We ran PBE+U on Ni3AgO4 (space group Fm-3m) and found that its maximum local spin moment is 1.650 Bohr magnetons.

We ran PBEsol on Ni2CuIn5 (space group Imm2) and found that its lowest zone-center optical phonon frequency (negative if imaginary) is 19.03 cm^-1.